Simulation summary

| Compound | Symmetry | Method | Remark | Mixing energy relative to La$_5$LiS$_8$ and Y$_5$LiS$_8$ in the I$\bar{4}$ structure [meV per atom] |
|---|---|---|---|---|
| lanthanum yttrium lithium sulfide (LaY$_4$LiS$_8$) | I$\bar{4}$, No. 82 | HSE | doubtful: the cell and its end members may not have kept one structure | 11.72 |